When InGa2Al2P3Sb2 (space group C2) is calculated with N12-SX (remark: doubtful: it includes the strain energy of another functional's geometry), the ΔH_mix relative to In3Al2P3Sb2 (Imm2) and Ga3Al2P3Sb2 (Imm2) is 3.332 meV/atom.